formula & space group & system & theory & result \\
\hline
intermetallic Ca$_2$AuGa$_3$ & Cm & uniaxially strained by -2.4% along [001] & DFT (r2SCAN) & cell length a 10.52 Å; cell parameter along the b axis 4.469 Å; lattice parameter c 7.087 Å; D$_{calc}$ 6.466 g/cm3; mean nearest-neighbour (NN) spacing 2.772 Å; min. Ga–1NN distance 2.614 Å \\
Al5Sb3As2 & Cm & +0.75% biaxial strain in the (001) plane & hybrid DFT (HSE06) & cell length a 14.09 Å; cell parameter along the b axis 4.256 Å; lattice parameter c 10.35 Å; D$_{calc}$ 4.018 g/cm3; mean nearest-neighbour (NN) spacing 2.554 Å; min. Al–1NN distance 2.475 Å \\